Calculated properties

With DFT-PBEsol, we obtain for the band of the Si-Si stretch of SiH bonded to two Cl and Si (mixed with the motion of the slab's own bonds; symmetric Si-Cl stretch of Cl bonded to Si; one mode per cell) at the reacting site after the step SiH2Cl2(g) → SiHCl2* + H* (at two neighbouring top atoms (bare Si and bare Si)) on H-terminated Si(111) (apart from the reaction site) (lateral cell size 1.2 nm²) (remark: the product may have lower forms) a mean bond distance of the stretching bonds of 2.343 Å.

Calculations on the band of the Hf-N stretch of N bonded to two C and Hf (mixed with the rock of CH3 bonded to N; one mode per cell) at the reacting site after the step O-Hf(C5H5)(NMe2)2* → O-HfH(C5H5)(NMe2)* + MeN=CH2 (earlier: HfCp(NMe2)3 binds at O-H and loses NMe2 as HNMe2) on α-cristobalite SiO2(101) surface with 4.9 single silanol groups per nm² (lateral cell size 1.6 nm²) with DFT-PBEsol (remark: the product may have lower forms) yield a mean bond distance of the stretching bonds of 2.000 Å.